formula; space group; functional; result
Mn3SiO4F2; Pnma; r2SCAN+U; spacing between the uppermost valence band and the next one of like spin 0.05 eV
Sn4ZnPd3Ba2; P-4m2; DFT-r2SCAN; "number of electrons in occupied 5p states per Ba atom 6.0; mean energy of the filled barium 5p states measured from the Fermi level -13.43 eV; number of electrons in occupied 4d states per Pd atom 9.4; mean energy of the filled palladium 4d states measured from the Fermi level -3.07 eV; number of electrons in occupied 3d states per Zn atom 10; mean energy of the filled zinc 3d states measured from the Fermi level -7.44 eV"
Mg2SeBr2; R-3m; r2SCAN+rVV10; "shear elastic modulus 17.3 GPa; Young's modulus 43.3 GPa; Poisson ratio (ν) 0.25; density 3.97 g/cm^3; modulus of hydrostatic compression 25.5 GPa; A_U 2.6"
Ba3P3I2; Pnma; r2SCAN+rVV10; "mean Ba Bader volume 28.0 Å^3; mean P Bader volume 31.6 Å^3; mean I Bader volume 49.5 Å^3"